Simulation summary

Crystal  Space group  Case  Method  Result
Ca3YCrO6  R-3c  -  PBE+U  a-axis lattice constant 9.405 Å; length of lattice vector c 11.16 Å
Li3PS2Se2  Fmm2  -1.5% [001] uniaxial strain  PBE  a-axis lattice constant 9.012 Å; b-axis length 9.244 Å; length of lattice vector c 8.334 Å; ρ 2.620 g/cm^3; ⟨d_NN⟩ 2.271 Å; smallest first-neighbour distance of phosphorus 2.070 Å